ScCu3 (I4/mmm) / DFT (PBEsol) / density of states within about 0.2 eV of the Fermi energy 0.478 states/eV per atom / average band velocity magnitude at E_F 4.961 10⁵ m/s
WMoN2 (P3m1), neutral C interstitial, 36-atom cell, from the pure elements / DFT-LDA / E_f 1.1 eV
LaAuAl3 (I4mm), neutral interstitial N atom, 25-site supercell, all Δμ = 0 relative to the elemental phases / SCAN (remark: doubtful: it includes the strain energy of another functional's geometry) / E_f -1.0 eV
La2FeAlO6 (R-3), neutral Fe vacancy, 40-atom cell, from the pure elements / DFT (PBEsol) (remark: doubtful) / E_f 3.2 eV
rock salt ZrN(110) surface, 9.6 Å thick / DFT (PBEsol) / density of states within about 0.2 eV of the Fermi energy 0.348 states/eV per atom
orthorhombic PdS2 (Pbca) / rev-vdW-DF2 / density of states within about 0.4 eV of the Fermi energy 0.255 states/eV per atom
HfTiSi2 (Pmn21), (100) surface, 5.5 Å film / PET-OMat-S (machine-learned potential) / γ_surf 1.8 J m⁻²
BaPtAs (P213) / DFT (PBEsol) / density of states within about 0.4 eV of the Fermi energy 0.420 states/eV per atom